Simulation summary

formula  system  method  remark  Te 3d core-level binding energy shift relative to substitutional Te on the P site in charge state +1 [eV]  initial-state component of the Te 3d XPS chemical shift, referenced to tellurium substituting for phosphorus in the +1 charge state [eV]  final-state component of the Te 3d CLS (vs. Te_P with q = +1) [eV]
zinc-blende GaP  (Hᵢ–Te_{P}) defect complex, charge 0, atom: Te with 4 Ga at 2.61 to 3.03 Å, part of the defect  r²SCAN ΔSCF  such values missed their lab check, which had only other elements; one k-point can split like atoms by about 0.3 eV  -0.67  -0.69  0.02